Si occupying Mo sites at the coincidence-lattice interface of tetragonal MoSi2(110) against Ti-terminated TiN(111), substituting on the most open Mo site, one antisite atom per 0.71 nm², matched at 4:9 surface cells, rotated by 0.1°, TiN strained by 0.9% and 0.6% / r2SCAN (remark: not checked against measurements; an idealized interface, with no sites tried inside the TiN) / segregation energy E_seg (zero: solute substituting in bulk MoSi2, negative: bound): -3.77 eV